Computed values

Formula & Symmetry & System & Functional & Remark & net spin magnetic moment per cell [μB] & Maximum local spin moment [μB] \\
\hline
beta-V2O5 & P21/m & Ni substituting for V (4-fold site), 1 in 8 & LDA+U & - & 1.001 & 0.580 \\
monoclinic CuZrBr$_6$ & C2 & neutral $\mathrm{H_{i}}$, 32-atom simulation cell & LDA & doubtful: the moment doesn't fit the electron count, so bands are partly filled on this k-mesh & 2.466 & 0.340 \\
tetragonal Sc$_2$SiO$_5$ & I4$_1$/amd & neutral $\mathrm{V_{Sc}}$, 32-atom simulation cell & PBEsol & - & 2.999 & 0.357 \\
trigonal W$_2$MoVTe$_8$ & P3m1 & neutral antisite vanadium on the W sublattice (site 1 of 2), 36-atom simulation cell & rVV10 & doubtful: the moment doesn't fit the electron count, so bands are partly filled on this k-mesh & 3.607 & 1.036 \\